transition-state theory on CCSD(T)//PBE0-D3(BJ) run on gas-phase reaction SiH3Cl + HF → SiH3F + HCl (remark: not checked against measurements; the barrier from the reactants' complex may be much higher) finished: log10(k′/s⁻¹), with k′ the pseudo-first-order rate constant at 100 Pa co-reactant and 200 °C = -9.2, log10(k′/s⁻¹), with k′ the pseudo-first-order rate constant at 100 Pa co-reactant and 300 °C = -6.9, log10(k′/s⁻¹), with k′ the pseudo-first-order rate constant at 100 Pa co-reactant and 400 °C = -5.3